DFT results

RhSi (space group Pnma, no. 62), interstitial He atom, under 1 bar of He, if no compound forms by PBEsol on rescaled r2SCAN geometries (remark: not checked against measurements) => base-10 logarithm of the solid solubility of helium at 100 °C in atoms per matrix atom -56.2, base-10 logarithm of the solid solubility of helium at 400 °C in atoms per matrix atom -34.2, base-10 logarithm of the solid solubility of helium at 800 °C in atoms per matrix atom -24.0